Computed values

formula, symmetry, case, lab value, theory, remark, electron effective mass [m_e]
moissanite-6H (silicon carbide), -, biaxially strained by +1% in the (0001) plane, "unstrained SiC (6H, P63mc): electron mass = 0.69 m_e", PBEsol+D3(BJ), -, 0.45
W4S7Se, P3m1, under +5.4% shear between [1-100] and [0001], -, PBE+D3(BJ), "doubtful: the k-points may have missed a band edge, or a crossing of bands", 0.56
calcite-type cadmium carbonate, -, biaxially strained by +1.5% in the (0001) plane, -, RPBE, -, 0.56
In2GaBAs4, I-4, -, -, mBJ, -, 0.10
T2-MgAl2C2, -, biaxially strained by -0.8% in the (11-20) plane, -, GLLB-SC, -, 0.39
Zn3STe2, C222, -, -, GGA-PBEsol, -, 0.11
Ti2N2FBr, Pmm2, -, -, PBE+D3(BJ), doubtful, 0.39
GeBi2Sb2S7, P3m1, -, -, rev-vdW-DF2, -, 0.22
Pb2HfTiO6, P4mm, biaxially strained by -0.8% in the (001) plane, -, GGA-PBEsol, -, 0.82
Cs2PtC2, P-3m1, biaxially strained by -0.75% in the (10-10) plane, -, GGA-PBE, -, 0.33
AgKBr2, P4/mmm, -, -, PBE+D3(BJ), -, 0.25
mercury thiogallate, Ama2, -, -, PBE+D3, -, 0.21